Calculated properties

r2SCAN+rVV10 run on C6H24Br2N4O2 (P21/c) finished: nitrogen 2p occupation number per atom = 3.8, normalized first moment of the occupied N 2p projected density of states about the VBM = -6.08 eV, bromine 4p occupation number per atom = 5.7, normalized first moment of the occupied Br 4p projected density of states about the VBM = -0.81 eV
r²SCAN run on ScPdZn (P-62m) finished: scandium 3d occupation number per atom = 1.9, occupied Sc 3d band center relative to the Fermi level = -2.14 eV, palladium 4d occupation number per atom = 9.4, occupied Pd 4d band center relative to the Fermi level = -3.65 eV, zinc 3d occupation number per atom = 10, occupied Zn 3d band center relative to the Fermi level = -7.32 eV
r2SCAN+rVV10 run on Sr₂Ca₃Sb₃ (P6₃/mcm) finished: antimony 5s occupation number per atom = 1.8, occupied Sb 5s band center relative to the Fermi level = -9.47 eV, antimony 5p occupation number per atom = 4.9, occupied Sb 5p band center relative to the Fermi level = -2.61 eV
r2SCAN+rVV10 run on TlAsBr3 (C2/m) finished: bromine 4p occupation number per atom = 5.3, normalized first moment of the occupied Br 4p projected density of states about the VBM = -2.42 eV